Computed values

compound  system  theory  remark  log k (base 10, s⁻¹), 1100 °C  log k (base 10, s⁻¹), 1350 °C  log k (base 10, s⁻¹), 1600 °C
otherwise H-covered 4H-SiC(11-20)  reaction SiH3* → SiH2* + H* (decomposition of an adsorbed fragment; the group's H moves to a surface C atom that is bonded to its site) at two bonded surface atoms (Si-SiH3 and bare C), 1.07 nm² cell  transition-state theory on HSE06-D3(BJ)//r2SCAN+rVV10  r2SCAN+rVV10 missed its lab check on barriers  8.9  9.5  10.0